Calculated properties

| crystal | symmetry | functional | remark | calculated band gap [eV] |
|---|---|---|---|---|
| orthorhombic K2Mo3O10 | Pnma | r2SCAN | - | 3.19 |
| trigonal BeF4Zn | P3_121 | r2SCAN | - | 6.20 |
| PbCd7Cl12F6 | P312 | DD-RSH-CAM with spin-orbit coupling | - | 4.87 |
| CsNa2Th4Mg6P6N4F | I4/mmm | HSE06 | - | 1.99 |
| tetragonal ordered Ga0.5Al0.5N | P-4m2 | HSE06 | - | 3.35 |
| rhombohedral Al4As4CdS | R3m | HSE06 | - | 2.26 |
| rhombohedral CaHf2MgO6 | R-3 | HSE06 | - | 6.72 |
| trigonal GdO16RbSn12Sr2 | P3 | HSE06 | - | 2.42 |
| trigonal PtRu2Sn6 | P-3m1 | r2SCAN | - | 0.00 |
| Ca2AuSb | Fm-3m | HSE06 | - | 0.35 |
| rhombohedral Mn2NbO6Y | R3 | HSE06 | - | 3.62 |
| KNaPbPt2Ir4B7N7Te12 | P3 | HSE06 | without spin-orbit coupling | 0.38 |